DFT results

the reaction Ni(CH2CHCH2)(Cp)* → Ni(CH2CHCH2)* + (Cp)* on Al/Ni-terminated NiAl(110) precovered with 3.0 (Cp) per nm², 1.64 nm² cell
functional: harmonic transition-state theory on RPBE//rev-vdW-DF2
remark: the barrier may be too high, as the path starts above the reactants' lowest state; DFT didn't follow the whole path; may be too fast, as any rise to the separated fragments isn't counted
common logarithm of the reaction probability per surface collision from the gas phase at 300 °C, layer blocking not included: -36.2

reaction Rh(EtCp)(chd)* → Rh(EtCp)* + chd* on Rh(211) precovered with 1.1 (EtCp) per nm², 1.78 nm² cell, chd: 1,3-cyclohexadiene
functional: harmonic transition-state theory on r²SCAN+rVV10//rev-vdW-DF2
remark: the same calculation in rev-vdW-DF2 missed its lab check on clean surfaces' barriers; DFT didn't follow the whole path; the slab's lower magnetic state isn't used; may be too fast, as any rise to the separated fragments isn't counted
common logarithm of the reaction probability per surface collision from the gas phase at 300 °C, layer blocking not included: 0.0